Simulation summary

Within HSE06, Li4Cu3CrO8 (space group R-3m) is found to have a theoretical band gap of 1.62 eV.